Q: What does DFT (r2SCAN) give for monoclinic GaY4TeS2 in P2/m?
A: The permittivity at 633 nm (ε1) is 0.28 and the permittivity at 633 nm (ε2) is 9.5.

Task: estimate the DFT (r2SCAN) result for rhombohedral Pd3K2As in R-3m.
Answer: permittivity at 633 nm (ε1) -0.72 and permittivity at 633 nm (ε2) 11

Q: What does DFT (r2SCAN) give for trigonal NbTa4Hf in P-3m1?
A: The permittivity at 633 nm (ε1) is -7.3 and the permittivity at 633 nm (ε2) is 5.9.

Q: What does DFT (r2SCAN) give for BaTaTeO6 in P-31c?
A: The permittivity at 633 nm (ε1) is 4.6 and the permittivity at 633 nm (ε2) is 0.04.

Task: estimate the DFT (r2SCAN) result for Ti4RhIr3 in I4/mmm.
Answer: permittivity at 633 nm (ε1) 14 and permittivity at 633 nm (ε2) 26

Q: What does r2SCAN+U give for tetragonal FeCaSrO4 in I4mm?
A: The permittivity at 633 nm (ε1) is 4.8 and the permittivity at 633 nm (ε2) is 1.2.

Q: What does r2SCAN+rVV10 give for rhombohedral YLaSe2 in R3m?
A: The permittivity at 633 nm (ε1) is -2.3 and the permittivity at 633 nm (ε2) is 4.1.

Q: What does DFT (r2SCAN) give for hexagonal Cu2RhMg3Y3 in P-62m?
A: The permittivity at 633 nm (ε1) is -8.3 and the permittivity at 633 nm (ε2) is 14.